{"formula": "trisilylamine adsorbed on hydroxylated monoclinic HfO2(-111), with 2.3 terminal OH and 2.3 bridging OH per nm²", "case": "coverage 0.76 per nm², intact", "xc": "ωB97M-V//r²SCAN+rVV10", "remark": "not checked against measurements", "adsorption energy (negative if bound) [eV]": -1.48}
{"formula": "gaseous InF3(NCMe)", "case": "name: (acetonitrile)trifluoroindium", "xc": "binary-encounter-Bethe (BEB) theory on Hartree-Fock orbitals with an ωB97M-V threshold", "remark": "not checked against measurements; its ionization threshold is unsure", "peak total electron-impact ionization cross section [Å²]": 11.8, "electron energy at the peak of the ionization cross section [eV]": 107}
{"formula": "Si(100)-2×1 with the dangling bond of every dimer atom saturated by one Cl", "case": "etch step (*O)(*Si)(*SiCl)SiCl + Cl2(g) → (*Si)(*SiCl)SiCl2 + *OCl (Cl2 breaking the Si-O back bond; O inserted in one of its back bonds), simulation cell of 1.18 nm²", "xc": "HSE06-D3(BJ)//r²SCAN+rVV10", "remark": "its k-points omit Γ, so the gap may be too wide", "calculated gap of the thin slab with its surface states (before the step) [eV]": 2.16, "highest occupied level of the slab (before the step, relative to vacuum) [eV]": -6.58, "lowest unoccupied level of the slab (before the step, relative to vacuum) [eV]": -4.42, "calculated gap of the thin slab with its surface states (after the step, with any gaseous product gone) [eV]": 2.09, "highest occupied level of the slab (after the step, with any gaseous product gone, relative to vacuum) [eV]": -6.61, "lowest unoccupied level of the slab (after the step, with any gaseous product gone, relative to vacuum) [eV]": -4.52}
{"formula": "low-density amorphous structure of InGaZnO4 at 5.24 grams per cubic centimetre", "case": "O atom (neighbours Ga at 1.82 Å (which has 4 O), Zn at 1.90 Å (4 O), In at 2.15 Å (5 O); 2.56 Å from the defect) at interstitial H (charge 0; as H on metal; nearest metals Zn at 1.8 Å, In at 2.7 Å, In at 3.0 Å, Zn at 3.4 Å and Zn at 3.5 Å)", "xc": "HSE06 on r²SCAN geometries", "remark": "a learned potential made the glass; this form is never the stable one in HSE06", "net s spin on the atom (in its PAW sphere) [electrons]": 0.005, "net p spin on the atom (in its PAW sphere) [electrons]": 0.076}
{"formula": "amorphous InGaZnO_x (In/Ga/Zn molar ratio 4/2/3)", "case": "Zn atom (bonded to 4 O; 3.40 Å from the defect) at an O vacancy holding one H (charge +1; as H on metal; the missing O was bonded to 2 In and 2 Zn; nearest metals Zn at 1.8 Å, Zn at 1.9 Å, In at 2.0 Å, In at 2.6 Å and In at 3.7 Å)", "xc": "DFT-r2SCAN", "remark": "not checked against measurements; a learned potential made the glass; without the cell's charged background, about 0.2 eV higher per unit of positive charge; with the core hole its sign may differ", "initial-state Zn 1s binding-energy shift (relative to its element's mean in the defect-free film) [eV]": -0.08, "initial-state Zn 1s binding-energy shift (relative to the same atom without the defect) [eV]": 0.08}
{"formula": "gas-phase ion-pair formation e⁻ + CH2FCH=CH2 → CH2FCHCH⁺ (rearranged) + H⁻ + e⁻", "case": "parent molecule: 3-fluoropropene", "xc": "r²SCAN-D4//ωB97X-D3(BJ)", "remark": "not checked against measurements", "thermochemical threshold energy at 0 K [eV]": 11.81}
{"formula": "SiH2(NEt2)2 adsorbed on dried amorphous SiO2, with strained, exposed Si and 1.4 free OH per nm²", "case": "coverage 0.69 per nm², reacted: split into SiC4H12N (on O) and C4H10N (on Si), 1 Si-N bond opened", "xc": "r²SCAN+rVV10", "remark": "this method missed its lab check; one small patch, and a learned potential made the glass; the surface is metastable, as it has a lower form; other products may be lower", "reactive adsorption energy from the gas (negative if exothermic) [eV]": -3.87}
{"formula": "β-Si3N4", "case": "Au interstitial defect, charge -2, spin 1/2, about Cs symmetry, nucleus: Si with 4 N at 1.74 to 1.79 Å, 2.92 Å from the atom with the most spin", "xc": "r²SCAN on HSE06 geometries", "remark": "this charge is never the stable one", "net spin on the atom (in its Voronoi cell) [electrons]": 0.005}
{"formula": "4H-SiC", "sg": "No. 186", "case": "Al-on-C substitution, 4H structure, h site of the C sublattice, defect charge -1, 1 × 10^20 defects per cm³, scattering by free carriers omitted", "xc": "PBEsol (partly with r²SCAN force constants) + T-matrix and Boltzmann transport", "remark": "the same calculation in r2SCAN missed its lab check on dopants that give free carriers; the defect's scattering is probably a little low; from a small supercell, whose images affect the defect strongly", "mean phonon-defect scattering rate from the force-constant change alone (2 THz) [ns⁻¹]": 0.40, "mean phonon-defect scattering rate from the force-constant change alone (3 THz) [ns⁻¹]": 2.2, "mean phonon-defect scattering rate from the force-constant change alone (4 THz) [ns⁻¹]": 8.6, "mean phonon-defect scattering rate from the force-constant change alone (6 THz) [ns⁻¹]": 230, "mean phonon-defect scattering rate from the force-constant change alone (8 THz) [ns⁻¹]": 190, "mean phonon-defect scattering rate from the force-constant change alone (12 THz) [ns⁻¹]": 130}
{"formula": "pristine molybdenum (110) surface", "case": "one impact of a neutral 25 eV Ar atom, incident at 90° to the surface plane, undeflected path 0.87 and 0.84 Å from Mo atoms at the top and 2.1 Å below it, respectively, target temperature 0 K, depth increasing inward from the highest host atom", "xc": "r²SCAN molecular dynamics", "remark": "one trajectory, not a mean", "kinetic energy of the slab (at 1.2 fs) [eV]": 0.00, "kinetic energy of the slab (at 7.1 fs) [eV]": 0.00, "kinetic energy of the slab (at 13 fs) [eV]": 0.00, "kinetic energy of the slab (at 19 fs) [eV]": 0.00, "kinetic energy of the slab (at 25.3 fs) [eV]": 0.25, "kinetic energy of the slab (at 30 fs) [eV]": 2.95}
{"formula": "amorphous InGaZnO_x (In/Ga/Zn molar ratio 3/2/1)", "case": "H atom (neighbours Zn at 1.68 Å (which has 4 O); nearest O at 2.27 and 2.62 Å) at interstitial H (charge 0; as H on metal; nearest metals Zn at 1.7 Å, Ga at 2.5 Å, In at 2.8 Å, Ga at 2.9 Å and In at 2.9 Å)", "xc": "DFT-r2SCAN", "remark": "a learned potential made the glass; this form is never the stable one in HSE06", "isotropic ¹H hyperfine coupling [MHz]": 827, "principal ¹H hyperfine value (smallest in size) [MHz]": 826, "principal ¹H hyperfine value (middle in size) [MHz]": 828, "principal ¹H hyperfine value (largest in size) [MHz]": 829}
{"formula": "gas-phase DEA channel TaO(NH2)3 + e⁻ → TaO(NH2)2⁻ + NH2", "xc": "CCSD(T)//ωB97X-D3(BJ)", "remark": "not checked against measurements", "thermochemical threshold energy at 0 K [eV]": 3.50}